Pb₂SeI₂ (#166) by the RPA on parting layers (on PBEsol's orbitals, with r2SCAN+rVV10's spacing and relaxation) => E_exf (RPA) 10.4 meV/Å²
Hf2Ni2Pd (I4/mmm), slab: large by r²SCAN (remark: −4.01 eV on another face) => DFT-r2SCAN adsorption energy of atomic sulfur -3.16 eV